HSE06 hybrid DFT gives a nearest-neighbor Al_Hf–F_O pair in baddeleyite-type hafnium dioxide (charge +1, spin 1/2, on the O site with 3 Hf at a mean 2.08 Å, about C1 symmetry, nucleus: F with 2 Hf at 2.21 Å and 1 Al at 2.35 Å, part of the defect, 2.63 Å from the atom with the most spin) (remark: a lower, rearranged state exists; in a test radical the isotropic part was over 25% off the all-electron value) an a_iso(¹⁹F) of -0.70 MHz and a ¹⁹F dipolar hyperfine coupling T (A∥ = A_iso + 2T) of 10.1 MHz.

r2SCAN+rVV10 gives one Mo atom adsorbed on two Pd monolayers grown pseudomorphically on Ru(0001) (remark: this method missed its lab check on metal adatoms; functionals disagree on its spin; the added element's arrangement is assumed) an adatom binding energy relative to the free atom (negative = bound) of -3.346 eV.

scalar-relativistic LDA gives an isolated system of one neutral lanthanum atom and one neutral gold atom (lowest-energy state found, with respect to the isolated atoms) (remark: not checked against measurements) a V(r = 1.5 Å) of 31.56 eV, a V(r = 1.6 Å) of 18.93 eV, a V(r = 1.8 Å) of 5.428 eV, a V(r = 2 Å) of -0.459 eV, a V(r = 2.2 Å) of -2.916 eV and a V(r = 2.4 Å) of -3.842 eV.

B2GP-PLYP-D3(BJ)//ωB97X-D3(BJ) predicts that the gas-phase dissociation SnMeI → SnMe + I (remark: not checked against measurements) has a dissociation energy at 0 K of 2.87 eV.

ωB97M-V//ωB97X-D3(BJ) gives gaseous SiFBrI (name: bromofluoroiodosilyl radical) an E(cation, optimized) − E(cation, neutral geometry) of -1.13 eV and an energy change on structural relaxation of the anion after vertical electron attachment of -0.97 eV.

ωB97X-D3(BJ) gives gaseous Ir(MeCp)(C2H4)⁺ (doublet, cation of: (ethylene)(methylcyclopentadienyl)iridium) an E_ZPE of 4.552 eV.

r2SCAN meta-GGA gives the antipolar Pbca phase of HfO2 with Co substituted on 9.38% of the cation sites and 4.69% of the O sites vacant for charge compensation (zero stress, one Hf29Co3O61 special quasirandom structure (SQS)) (remark: not checked against measurements) a ΔE vs. Pca2_1 of -11.8 meV per formula unit.

transition-state theory on r2SCAN+rVV10 gives the reaction O-H* + GeH4 → O-GeH3* + H2 on dried amorphous SiO2, with strained, exposed Si and 1.4 free OH per nm² (1.45 nm² cell, gas at 10 Pa) (remark: this method missed its lab check on sticking probabilities; one patch of a glass that a learned potential made; the slab has a lower form; with estimated vibrations) a log10 of the site-normalized net reaction rate in s⁻¹ at 150 °C, with competing channels neglected of -17.8, a log10 of the site-normalized net reaction rate in s⁻¹ at 250 °C, with competing channels neglected of -14.2, a log10 of the site-normalized net reaction rate in s⁻¹ at 350 °C, with competing channels neglected of -11.7 and a log10 of the site-normalized net reaction rate in s⁻¹ at 450 °C, with competing channels neglected of -9.9.

harmonic transition-state theory on r2SCAN+rVV10//rev-vdW-DF2 predicts that the reaction Mo(Cp)* → Mo* + (Cp)* on Mo(110) (remark: the same calculation in rev-vdW-DF2 missed its lab check on barriers) has a log10(k_f/s⁻¹) at 200 °C of 10.7, a log10(k_f/s⁻¹) at 300 °C of 11.1, a log10(k_f/s⁻¹) at 400 °C of 11.3 and a log10 of the backward rate constant in site⁻¹ s⁻¹ at 300 °C and unit coverages of 10.7.

r2SCAN + a Boltzmann size-effect model predicts that C15 Al2La (no grain boundaries, completely diffuse surface scattering, orientation average) (remark: not checked against measurements; its bulk resistivity comes from a calculation that missed its lab check) has a film resistivity ρ at t = 5 nm, T = 295 K of 68.3 μΩ·cm, a film resistivity ρ at t = 10 nm, T = 295 K of 59.6 μΩ·cm, a film resistivity ρ at t = 20 nm, T = 295 K of 55.3 μΩ·cm and a film resistivity ρ at t = 50 nm, T = 295 K of 52.9 μΩ·cm.

ωB97X-D3(BJ) gives gaseous HfF4(SMe2) (name: (dimethyl sulfide)tetrafluorohafnium) an E_ZPE of 2.346 eV.

optB88-vdW//rev-vdW-DF2 predicts that the reaction NiCl* → Ni* + Cl* on Al/Ni-terminated NiAl(110) (remark: this method puts whole depositions too far uphill) has a reaction energy at infinite separation of the adsorbed species of 0.42 eV.

PBEsol on r2SCAN geometries predicts that an excess Mo atom in non-crystalline Ru50Zr50 (seeded in the largest open-volume sites and relaxed, site-averaged) (remark: not checked against measurements; a learned potential made the glass; some hops end in hardly any well; other atoms move most in some hops; some hops don't start from their lowest state) has a solution energy at the easiest hop's saddle against bulk Mo of 1.90 eV.

r2SCAN with a full core hole predicts that an O atom (neighbours In at 2.06 Å (which has 4 O), Ga at 2.14 Å (5 O), In at 2.19 Å (5 O), Zn at 2.28 Å (5 O); 2.59 Å from the defect) at an O vacancy (charge +2; the missing O was bonded to 3 In and 1 Ga; nearest metals In at 2.2 Å, In at 2.4 Å, Ga at 2.6 Å, In at 2.8 Å and In at 3.8 Å) in amorphous phase of In-Ga-Zn-O with 4:1:1 cation stoichiometry (broadening width 1 eV, energies corrected to reproduce the experimental peak in ZnO) (remark: such values missed their lab check; a learned potential made the glass) has an O K-edge XAS peak position (5th of 5 peaks) of 546.1 eV.

r2SCAN + T-matrix and Boltzmann transport predicts that C on In's site in zinc-blende InAs in F-43m (charge +1, no free-carrier scattering, 1e20 defects/cm³) (remark: this method missed its lab check on dopants that give free carriers; the defect's scattering is probably a little low; the host's gap nearly or wholly closes in this functional) has a κ_lat(200 K) of 20.7 W m-1 K-1, a κ_lat(400 K) of 11.3 W m-1 K-1 and a κ_lat(600 K) of 7.60 W m-1 K-1.

PBEsol ΔSCF on r2SCAN geometries predicts that the Zr_Al defect in α-aluminium oxide (charge +1, atom: Al with 6 O at 1.81 to 2.01 Å, 2.9 Å from the defect) (remark: such values missed their lab check, which had only other elements) has an Al 2p BE shift vs. pristine crystal of 0.47 eV.